| Compound | System | Functional | Remark | Result |
|---|---|---|---|---|
| an O vacancy near the interface of amorphous Al2O3 on amorphous InGaZn4O7 | 0.2 Å into the amorphous InGaZn4O7 from interface 2 | TASK | one site in one model; a metastable level in HSE06; the glass itself may hold the carrier; the same calculation in HSE06 missed its lab check | transition level above valence band of amorphous InGaZn4O7 (+1/0) 1.66 eV |
| interstitial H atom in the vicinity of the a-HfO$_2$/a-InGaZn$_4$O$_7$ interface | host a-InGaZn$_4$O$_7$, depth from interface 1: 3.4 Å, bonded neighbors: 1 O at q = +1, 2 Zn at q = -1 | HSE06 hybrid DFT | one site in one model; one charge is only metastable; a charge may be bound only by the small cell; this method missed its lab check | transition level above valence band of amorphous InGaZn4O7 (+1/0) 5.43 eV; transition level below conduction band of amorphous InGaZn4O7 (+1/0) -2.96 eV; transition level above valence band of amorphous HfO2 (+1/0) 5.13 eV; transition level below conduction band of amorphous HfO2 (+1/0) 0.43 eV |